First-principles data

DFT-LDA run on vacancy-ordered double perovskite Rb2PtI6, (111) surface, 6.4 Å film finished: ionization potential = 5.56 eV
PBE+D3(BJ) run on ScNbPS2 (R3m), 2D form, 1 layer finished: mean distance to the nearest neighbour = 2.485 Å, height between the outermost atoms = 6.106 Å, lattice constant a = 3.506 Å
DFT (r2SCAN) run on Na2Au2PbGe (Cm) finished: density of states within about 0.2 eV of the Fermi level = 0.269 states/eV per atom
HSE06@PBE run on Mg2Zn4Se3Te3 (P3m1), point defect Mg_i[0], 36-atom cell finished: calculated widest gap near the Fermi level = 0.879 eV, calculated gap between filled and empty levels = 0.879 eV
DFT-LDA run on In2GaAlSbAs3 (Pmm2) finished: density = 5.341 g/cm³, mean distance to the nearest neighbour = 2.521 Å, lattice constant a = 4.208 Å, lattice constant b = 8.383 Å, lattice constant c = 5.930 Å, mean distance from Sb to its 4 nearest neighbours = 2.670 Å
DFT (r2SCAN) run on Sn2Si5Ge7 (Imm2), point defect Si_Sn[0], 28-atom cell, from the pure elements (remark: doubtful: it includes the strain energy of another functional's geometry) finished: defect formation energy = -0.15 eV
r²SCAN+SOC run on Ti2HfCN2 (C2) finished: calculated band gap = 0.00 eV
PW91 run on zinc blende CdTe, (110) surface, 9.3 Å film (remark: doubtful: it includes the strain energy of another functional's geometry) finished: surface energy = 0.19 J/m²
DFT (r2SCAN) run on ε-Ti2N, (001) surface, 7.5 Å film finished: work function = 3.14 eV
DFT (PBEsol) run on Al2InGa9N12 (Cm), neutral N vacancy (site 1 of 8), 24-atom cell finished: mean outward shift of the defect site's first shell of neighbours = -0.064 Å, largest shift of a host atom = 0.324 Å
DFT (PBE) run on HfTi2N3 (I4/mmm), (110) surface, 4.3 Å film finished: density of states within about 0.2 eV of the Fermi level = 0.476 states/eV per atom
PBE0@PBE run on ordered GeS0.75Se1.25 (C2), (100) surface, 10.2 Å film finished: calculated band gap = 2.86 eV
DFT (PBE) run on TiWN (P3m1) (remark: without LO-TO splitting) finished: top optical phonon = 587 cm⁻¹
DFT (r2SCAN) run on ordered Mg0.75Zn0.25O (C2/m), point defect Cu_Zn, 1 in 4 finished: lattice constant a = 9.899 Å, lattice constant b = 2.993 Å, lattice constant c = 5.140 Å, mean distance from the doped site to its 6 nearest neighbours = 2.132 Å, change in volume per atom = -0.159 %
DFT (PBEsol) run on TiZnTe4 (P2/m), point defect V_Ti[0], 24-atom cell, from the pure elements finished: defect formation energy = 2.90 eV
r²SCAN+D3(BJ) run on Sb2SeS2 (Pnma) (remark: doubtful: it includes the strain energy of another functional's geometry) finished: energy of formation = -0.34 eV per atom